At the r2SCAN+rVV10 level, MoWTe2S2 (Pmn2_1, orthorhombic) (remark: without scattering by electrons) shows a lattice thermal conductivity along a at 300 K by the Boltzmann equation in r2SCAN of 17.80 W/(m K), a lattice thermal conductivity along b at 300 K by the Boltzmann equation in r2SCAN of 14.73 W/(m K), a lattice thermal conductivity along c at 300 K by the Boltzmann equation in r2SCAN of 2.10 W/(m K), a mean lattice thermal conductivity with one isotope of each element at 300 K by the Boltzmann equation in r2SCAN of 11.86 W/(m K) and a lattice thermal conductivity in its best direction at 300 K by the Boltzmann equation in r2SCAN of 17.80 W/(m K). At the r2SCAN level, SnGe5Si4 (P1, triclinic) shows a lattice thermal conductivity along a at 300 K by the Boltzmann equation in r2SCAN of 25.68 W/(m K), a lattice thermal conductivity along b at 300 K by the Boltzmann equation in r2SCAN of 25.50 W/(m K), a lattice thermal conductivity along c at 300 K by the Boltzmann equation in r2SCAN of 26.16 W/(m K), a free path beyond which half of the heat is carried at 300 K by the Boltzmann equation in r2SCAN of 661.1 nm, a mean lattice thermal conductivity with one isotope of each element at 300 K by the Boltzmann equation in r2SCAN of 28.22 W/(m K) and a share of the heat-carrying phonons' scattering that is by four-phonon collisions at 300 K by the Boltzmann equation in r2SCAN of 5.3 %.